First-principles data

tetragonal ZrSrO3(110) surface in I4/mcm, terminated by O over Zr2O2, from the bulk band edges by r²SCAN => conduction band minimum below the vacuum level 1.72 eV
orthorhombic AlY2(100) surface in Pnma, terminated by Y over Y and Al by r²SCAN => surface formation energy 1.26 J m⁻²
triclinic Mg2B2O5, C-on-O substitution, site 2i at 0.06 0.86 0.3 by r²SCAN with HSE06 band edges (remark: further charges may be stable) => transition level ε(0/−) measured from the VBM 3.14 eV, transition level ε(0/−) measured down from the CBM 4.04 eV, transition level ε(−/2−) measured from the VBM 5.51 eV, transition level ε(−/2−) measured down from the CBM 1.67 eV
trigonal Ge3TeSe2 in P3m1, Te antisite on the Ge site, site 1b at 1/3 2/3 0.32 by r²SCAN+rVV10 with HSE06 band edges (remark: further charges may be stable) => transition level ε(2+/0) measured from the VBM 0.27 eV, transition level ε(2+/0) measured down from the CBM 0.43 eV